Simulation summary

Calculations on CH3CH(CH3)OH(ads) → CH3CH(CH3)O(ads) + H(ads) on Ru(0001) at a CH2CHCHCH2 precoverage of 2.0 nm⁻² (cell cross-section 1.02 nm^2) with RPBE//rev-vdW-DF2 yield a TS energy shift, covered minus clean surface, gas-referenced of 0.13 eV.